Calculated properties

We ran r²SCAN on an In atom (bonded to 6 O; 3.66 Å from the defect) at an O vacancy holding one H (charge +1; as H on metal; the missing O was bonded to 2 Ga and 1 Zn; nearest metals Zn at 2.2 Å, Ga at 2.2 Å, Ga at 2.4 Å, Zn at 2.8 Å and Ga at 3.2 Å) in amorphous InGaZnO<sub>4</sub> (remark: not checked against measurements; a learned potential made the glass; without the cell's charged background, about 0.2 eV higher per unit of positive charge; with the core hole its sign may differ) and found that its initial-state In 1s core-level binding energy shift relative to the In average in the defect-free film is -0.23 eV and its initial-state indium 1s core-electron binding energy minus that of the same atom without the defect is -0.05 eV. We ran RPBE//r2SCAN+rVV10 on the reaction HCl(g) → HCl(surface, split or whole) on α-SiO<sub>2</sub>(0001) (quartz, bare siloxane termination + 1.4 adsorbed HCl per nm²) (1.44 nm² slab cell) (remark: not checked against measurements; a rebuilt layer, which a real surface needn't reach) and found that its avg. reaction energy, zero to current coverage is -0.66 eV and its average reaction energy from 0.7 per nm² to this coverage is -0.65 eV.